tetragonal B8Cu16Ga6MgS32Zr (P-4) by r2SCANh -> total magnetic moment per atom 0.00 μB/atom
orthorhombic Ir2La2O7 (Pnnm) by DFT-r2SCAN -> total magnetic moment per atom 0.00 μB/atom